Calculated properties

| Compound | Symmetry | Method | Remark | Result |
|---|---|---|---|---|
| LiAcPd2Ge2 | P-3m1 | r²SCAN | - | 4s orbital population per Ge atom (occupied states) 1.4; mean energy of the filled germanium 4s states measured from the Fermi level -8.84 eV; 4p orbital population per Ge atom (occupied states) 3.0; mean energy of the filled germanium 4p states measured from the Fermi level -2.92 eV |
| C6H14N4O2 | C2/c | r2SCAN+rVV10 | - | elastic stiffness constant C46 0.0 GPa |
| Sr3Mg4Ga4 | Immm | r²SCAN | - | unscreened intraband plasma energy 4.04 eV; lowest principal unscreened plasma frequency 2.32 eV; lowest plasmon energy ħω_pl 11.33 eV; quasi-static Q_LSPR (−ε1/ε2) at 633 nm 0.46; αs (opaque sample) 39 %; visible light transmittance of a 10 nm film 37 % |
| PdSCl2 | P-1 | r2SCAN+rVV10 shifted to the HSE06 gap | - | refractive index at 589 nm in a direction 24° from the a axis 2.40; n (λ = 589 nm, E at 36° to b) 2.73; refractive index at 589 nm for light polarized nearly perpendicular to the ab plane 2.89 |
| AgCuZrS3 | Pnma | HSE | - | theoretical bandgap 1.36 eV |
| Sc4FeAg3 | P4/mmm | r²SCAN | - | Re εr at 633 nm wavelength -2.6; ε″(633 nm) 8.9 |
| CaSc2Cu3 | P4/mmm | r²SCAN | metallic, and in good metals electrons carry most of the heat | bulk/shear modulus ratio 2.23; longitudinal elastic wave velocity (vl) 4.87 km/s; transverse sound velocity 2.58 km/s; mean sound speed 2.89 km/s; TD 325 K; minimal lattice thermal conductivity (k_min) 0.80 W m-1 K-1 |
| CsHgVBr6 | C2 | r2SCAN+U+rVV10 | - | spacing between the uppermost valence band and the next one of like spin 0.02 eV |
| Tl3Y2PuS6 | C2/m | r2SCAN+rVV10 | - | electron effective mass 17.00 m_e |
| MgMnO(PO4) | Cc | r2SCAN+U | - | 3d orbital population per Mn atom (occupied states) 4.9; occupied Mn 3d band centre relative to the VBM -3.45 eV; 3p orbital population per P atom (occupied states) 1.0; occupied P 3p band centre relative to the VBM -6.34 eV; 2p orbital population per O atom (occupied states) 5.1; occupied O 2p band centre relative to the VBM -3.83 eV |
| ScAlSn | Cmcm | r²SCAN | - | average interband ε₂ between 800 and 2500 nm 36 |
| Ag4SeS | I41md | r2SCAN+rVV10 | - | formation energy 0.01 eV atom⁻¹ |
| Mn2Te2Se | R-3m | r2SCAN+rVV10 | - | Fermi-level DOS projected onto Mn 3d orbitals (per eV per Mn atom) 0.12; Fermi-level DOS projected onto Te 5s orbitals (per eV per Te atom) 0.005; Fermi-level DOS projected onto Te 5p orbitals (per eV per Te atom) 0.45; Fermi-level DOS projected onto Se 4p orbitals (per eV per Se atom) 0.15 |
| ordered Hf2CuAs0.5P0.5 | Pm | r²SCAN | - | ρλ along the worst axis 37.5 ×10⁻¹⁶ Ω m² |
| Ta2Ni9Ag | P4/mmm | r²SCAN | - | ρλ along the worst axis 59.0 ×10⁻¹⁶ Ω m² |
| Nb6NiRu5 | C2/m | r²SCAN | - | Fermi-level DOS projected onto Nb 4d orbitals (per eV per Nb atom) 0.78; Fermi-level DOS projected onto Ni 3d orbitals (per eV per Ni atom) 0.42; Fermi-level DOS projected onto Ru 4d orbitals (per eV per Ru atom) 0.53 |